First-principles data

crystal	case	method	result
wurtzite-structure AlN containing 16.7 at.% zinc and 16.7 at.% silicon relative to total cations	(0001) growth plane, +2% biaxial strain, disorder represented by a single quasi-random Al32Zn8Si8N48 supercell	r2SCAN+rVV10	effective coordination number (ECN) of Al 3.9; average bond distance of Al to its bonded neighbors 1.900 Å; effective coordination number (ECN) of Zn 3.8; average bond distance of Zn to its bonded neighbors 2.029 Å; effective coordination number (ECN) of Si 3.9; average bond distance of Si to its bonded neighbors 1.780 Å
zb-Al0.75Sc0.25N:Y with Y on 4.17% of cation sites	zero external stress, random alloy modelled by one Al34Sc12Y2N48 SQS	r2SCAN+rVV10	effective coordination number (ECN) of Al 4.0; average bond distance of Al to its bonded neighbors 1.911 Å; effective coordination number (ECN) of Sc 4.0; average bond distance of Sc to its bonded neighbors 2.070 Å; effective coordination number (ECN) of Y 4.0; average bond distance of Y to its bonded neighbors 2.193 Å
monoclinic (P21/c) ZrO2 with Al on 6.25% of the cation sites and compensating vacancies on 1.56% of the O sites	clamped to the polar phase's (001) plane at -3% biaxial strain, in its own lowest orientation, one quasi-random Zr30Al2O63 cell	r2SCAN+rVV10	effective coordination number (ECN) of Al 5.3; average bond distance of Al to its bonded neighbors 1.909 Å; effective coordination number (ECN) of Zr 6.4; average bond distance of Zr to its bonded neighbors 2.109 Å; effective coordination number (ECN) of O 3.3; average bond distance of O to its bonded neighbors 2.095 Å
zb-AlN:Er with Er on 16.7% of cation sites	zero external stress, random alloy modelled by one Al40Er8N48 SQS	r2SCAN+rVV10	effective coordination number (ECN) of Al 4.0; average bond distance of Al to its bonded neighbors 1.908 Å; effective coordination number (ECN) of Er 4.0; average bond distance of Er to its bonded neighbors 2.183 Å; effective coordination number (ECN) of N 3.7; average bond distance of N to its bonded neighbors 1.926 Å
layered hexagonal (held flat) AlN with Sc on 33.3% of the cation sites	clamped to the wurtzite phase's (0001) plane at -1% biaxial strain, one quasi-random Al32Sc16N48 cell	r2SCAN+rVV10	effective coordination number (ECN) of Al 3.4; average bond distance of Al to its bonded neighbors 1.833 Å; effective coordination number (ECN) of Sc 4.2; average bond distance of Sc to its bonded neighbors 2.025 Å; effective coordination number (ECN) of N 3.4; average bond distance of N to its bonded neighbors 1.881 Å
aluminum-doped Hf0.5Zr0.5O2 in the polar Pca2_1 phase, Al on 6.25% of cation sites with compensating V_O on 1.56% of O sites	film constrained in plane to the (001) net of the polar phase, biaxially strained by -3%, own lowest-energy orientation, alloy modeled by one Hf15Zr15Al2O63 SQS	r2SCAN+rVV10	effective coordination number (ECN) of Al 5.1; average bond distance of Al to its bonded neighbors 1.901 Å; effective coordination number (ECN) of Hf 6.6; average bond distance of Hf to its bonded neighbors 2.118 Å; effective coordination number (ECN) of Zr 6.5; average bond distance of Zr to its bonded neighbors 2.126 Å
wurtzite-structure AlN containing 8.33 at.% calcium and 8.33 at.% silicon relative to total cations	(0001) growth plane, -2% biaxial strain, disorder represented by a single quasi-random Al40Ca4Si4N48 supercell	r2SCAN+rVV10	effective coordination number (ECN) of Al 3.9; average bond distance of Al to its bonded neighbors 1.874 Å; effective coordination number (ECN) of Ca 4.0; average bond distance of Ca to its bonded neighbors 2.201 Å; effective coordination number (ECN) of Si 3.9; average bond distance of Si to its bonded neighbors 1.773 Å
zb-AlN:Yb with Yb on 16.7% of cation sites	zero external stress, random alloy modelled by one Al40Yb8N48 SQS	r2SCAN+rVV10	effective coordination number (ECN) of Al 4.0; average bond distance of Al to its bonded neighbors 1.907 Å; effective coordination number (ECN) of Yb 4.0; average bond distance of Yb to its bonded neighbors 2.162 Å; effective coordination number (ECN) of N 3.7; average bond distance of N to its bonded neighbors 1.925 Å
wurtzite-structure AlN containing 8.33 at.% zinc and 8.33 at.% silicon relative to total cations	zero external stress, random alloy modelled by one Al40Zn4Si4N48 SQS	r2SCAN+rVV10	effective coordination number (ECN) of Al 3.9; average bond distance of Al to its bonded neighbors 1.884 Å; effective coordination number (ECN) of Zn 4.0; average bond distance of Zn to its bonded neighbors 2.011 Å; effective coordination number (ECN) of Si 3.9; average bond distance of Si to its bonded neighbors 1.779 Å
zinc blende AlN with Nd on 16.7% of the cation sites	stress-free, one quasi-random Al40Nd8N48 cell	r2SCAN+rVV10	effective coordination number (ECN) of Al 4.0; average bond distance of Al to its bonded neighbors 1.912 Å; effective coordination number (ECN) of Nd 4.0; average bond distance of Nd to its bonded neighbors 2.289 Å; effective coordination number (ECN) of N 3.5; average bond distance of N to its bonded neighbors 1.924 Å
wurtzite AlN with Sc on 41.7% of the cation sites	(0001) film at 0% biaxial strain, one quasi-random Al28Sc20N48 cell	r2SCAN+rVV10	effective coordination number (ECN) of Al 4.0; average bond distance of Al to its bonded neighbors 1.912 Å; effective coordination number (ECN) of Sc 4.0; average bond distance of Sc to its bonded neighbors 2.076 Å; effective coordination number (ECN) of N 3.8; average bond distance of N to its bonded neighbors 1.963 Å
Al0.75Sc0.25N in the flat-layer P6_3/mmc-type hexagonal structure (planarity imposed), 16.7% of cation sites occupied by In	zero external stress, random alloy modelled by one Al28Sc12In8N48 SQS	r2SCAN+rVV10	effective coordination number (ECN) of Al 4.3; average bond distance of Al to its bonded neighbors 1.976 Å; effective coordination number (ECN) of In 4.8; average bond distance of In to its bonded neighbors 2.171 Å; effective coordination number (ECN) of Sc 4.8; average bond distance of Sc to its bonded neighbors 2.120 Å
wurtzite-structure Al0.75Sc0.25N containing 4.17 at.% calcium and 4.17 at.% silicon relative to total cations	zero external stress, random alloy modelled by one Al32Sc12Si2Ca2N48 SQS	r2SCAN+rVV10	effective coordination number (ECN) of Al 3.9; average bond distance of Al to its bonded neighbors 1.902 Å; effective coordination number (ECN) of Si 3.9; average bond distance of Si to its bonded neighbors 1.778 Å; effective coordination number (ECN) of Sc 4.0; average bond distance of Sc to its bonded neighbors 2.078 Å
layered hexagonal (held flat) Al0.67Sc0.33N with Mg on 6.25% of the cation sites and compensating vacancies on 2.08% of the N sites	stress-free, one quasi-random Al29Sc16Mg3N47 cell	r2SCAN+rVV10	effective coordination number (ECN) of Al 4.5; average bond distance of Al to its bonded neighbors 1.978 Å; effective coordination number (ECN) of Sc 4.7; average bond distance of Sc to its bonded neighbors 2.104 Å; effective coordination number (ECN) of Mg 4.2; average bond distance of Mg to its bonded neighbors 2.075 Å
Al0.67Sc0.33N in the flat-layer P6_3/mmc-type hexagonal structure (planarity imposed), 16.7% of cation sites occupied by B	on a wurtzite-phase (0001) template at 0% epitaxial strain, single quasirandom Al24Sc16B8N48 supercell	r2SCAN+rVV10	effective coordination number (ECN) of Al 3.5; average bond distance of Al to its bonded neighbors 1.870 Å; effective coordination number (ECN) of Sc 4.2; average bond distance of Sc to its bonded neighbors 2.073 Å; effective coordination number (ECN) of B 2.6; average bond distance of B to its bonded neighbors 1.446 Å
AlN in the flat-layer P6_3/mmc-type hexagonal structure (planarity imposed), 41.7% of cation sites occupied by Sc	zero external stress, random alloy modelled by one Al28Sc20N48 SQS	r2SCAN+rVV10	effective coordination number (ECN) of Al 4.6; average bond distance of Al to its bonded neighbors 1.985 Å; effective coordination number (ECN) of Sc 4.8; average bond distance of Sc to its bonded neighbors 2.115 Å; effective coordination number (ECN) of N 4.6; average bond distance of N to its bonded neighbors 2.032 Å